Calculations on bcc chromium with PBE (remark: doubtful) yield a unit-cell parameter a of 2.846 Å, a volumetric mass density of 7.492 g/cm^3 and a mean nearest-neighbor separation of 2.465 Å. In experiments on Cr (Im-3m), a = 2.884 Å (293 K) and the density is 7.19 g/cm³ (bcc, 293 K). Calculations on rock-salt lithium chloride [Fm-3m, #225] ((111) in-plane biaxial strain of +3%) with PBEsol yield a unit-cell parameter a of 5.136 Å, a volumetric mass density of 2.081 g/cm^3, a mean nearest-neighbor separation of 2.568 Å, a shortest Cl–neighbor distance in the first coordination shell of 2.568 Å, a longest Cl bond length in the first coordination shell of 2.568 Å and a lattice strain Δd/d<sub>0</sub> of the (111) planes of -1.608 %. When unstrained LiCl (NaCl structure, Fm-3m) is measured, a = 5.14 Å (298 K). When unstrained LiCl (rock-salt, Fm-3m) is measured, the density is 2.068 g/cm³ (298 K). Calculations on intermetallic CoAgAl<sub>2</sub> [P4/mmm, #123] with PBEsol yield a unit-cell parameter a of 2.850 Å, a lattice constant c of 6.704 Å, a volumetric mass density of 6.733 g/cm^3, a mean nearest-neighbor separation of 2.540 Å, a shortest Ag–neighbor distance in the first coordination shell of 2.810 Å and a longest Ag bond length in the first coordination shell of 2.850 Å. With PBE, we obtain for intermetallic W<sub>2</sub>CuAl<sub>5</sub> [P4/mmm, #123] ((110) in-plane biaxial strain of +0.8%) a unit-cell parameter a of 3.793 Å, a lattice constant c of 8.316 Å, a volumetric mass density of 7.859 g/cm^3, a mean nearest-neighbor separation of 2.668 Å, a shortest W–neighbor distance in the first coordination shell of 2.668 Å and a longest W bond length in the first coordination shell of 2.882 Å. With PBE, we obtain for PbSi<sub>5</sub>C<sub>6</sub> [P3m1, #156] a unit-cell parameter a of 3.201 Å, a lattice constant c of 15.88 Å, a volumetric mass density of 4.945 g/cm^3 and a mean nearest-neighbor separation of 1.913 Å. Calculations on Hf<sub>2</sub>CN [Pmmn, #59] ((100) in-plane biaxial strain of -0.8%) with PBE yield a unit-cell parameter a of 3.274 Å, a unit-cell edge length b of 4.558 Å, a lattice constant c of 6.476 Å, a volumetric mass density of 13.16 g/cm^3, a mean nearest-neighbor separation of 2.271 Å and a shortest N–neighbor distance in the first coordination shell of 2.280 Å. Calculations on MgCdSn2O6 [R3] with PBE yield a unit-cell parameter a of 5.455 Å, a lattice constant c of 14.65 Å, a volumetric mass density of 6.205 g/cm^3, a mean nearest-neighbor separation of 2.094 Å, a shortest Mg–neighbor distance in the first coordination shell of 2.105 Å and a longest Mg bond length in the first coordination shell of 2.233 Å. Calculations on the strontium copper cobalt nitride Sr<sub>4</sub>CuCoN<sub>4</sub> [C2/m, #12] ((001) in-plane biaxial strain of +1%) with r2SCAN yield a unit-cell parameter a of 13.24 Å, a unit-cell edge length b of 3.872 Å, a lattice constant c of 7.571 Å, a volumetric mass density of 4.758 g/cm^3, a mean nearest-neighbor separation of 2.094 Å and a shortest Co–neighbor distance in the first coordination shell of 1.671 Å. Calculations on the manganese iron vanadium oxide Mn<sub>4</sub>FeVO<sub>8</sub> [C2/m, #12] with PBE+U yield a unit-cell parameter a of 19.81 Å, a unit-cell edge length b of 6.252 Å, a lattice constant c of 5.486 Å and an interaxial angle β in the conventional cell of 99.80 deg. Calculations on Pr3CoNi [Pnnm] with PBE yield a unit-cell parameter a of 10.02 Å, a unit-cell edge length b of 12.81 Å and a lattice constant c of 3.922 Å. With PBEsol, we obtain for ordered GeSe<sub>0.5</sub>Te<sub>0.5</sub> [R-3m, #166] a unit-cell parameter a of 4.058 Å, a lattice constant c of 19.80 Å, a volumetric mass density of 6.208 g/cm^3 and a mean nearest-neighbor separation of 2.835 Å. Calculations on ordered In<sub>0.5</sub>Al<sub>0.5</sub>P<sub>0.5</sub>As<sub>0.5</sub> [R3m, #160] ((0001) in-plane biaxial strain of -1.5%) with PBEsol yield a unit-cell parameter a of 4.014 Å, a lattice constant c of 20.28 Å, a volumetric mass density of 4.362 g/cm^3, a mean nearest-neighbor separation of 2.457 Å, a shortest As–neighbor distance in the first coordination shell of 2.442 Å and a longest As bond length in the first coordination shell of 2.552 Å.